First-principles data

| compound | symmetry | case | functional | remark | formation energy [eV/atom] |
|---|---|---|---|---|---|
| ZrSnS4 | P-4m2 | - | PET-OMat-S (machine-learned potential) | - | -0.76 |
| In5N3As2 | I-4m2 | - | SCAN | - | 0.01 |
| Co4GeSi | P-6m2 | - | PBEsol | doubtful: it includes the strain energy of another functional's geometry | -0.28 |
| BiGaSe2Te | R3m | - | PBEsol | doubtful: it includes the strain energy of another functional's geometry | -0.33 |
| Ni3Pd3Sn2 | Pmm2 | - | LDA | doubtful: it includes the strain energy of another functional's geometry | -0.32 |
| CrAu4 | I4/m | spins ferromagnetic | PBE | - | 0.02 |
| ZnSn3O4 | P4/mmm | - | MACE-MPA-0 (machine-learned potential) | - | -1.11 |
| Ba4P2FCl | C2/m | - | PET-MAD-S 1.6 (machine-learned potential) | - | -2.12 |
| ZrHf3O8 | C222 | - | r2SCAN | doubtful: it includes the strain energy of another functional's geometry | -3.75 |
| TiPtSi | Pnma | - | r2SCAN+D3(BJ)-ATM+SOC | doubtful: it includes the strain energy of another functional's geometry | -1.08 |
| InSc2N3 | Immm | - | r2SCAN | doubtful: it includes the strain energy of another functional's geometry | -1.42 |
| CsCl-type LiAg | Pm-3m | - | r2SCAN | doubtful: it includes the strain energy of another functional's geometry | -0.16 |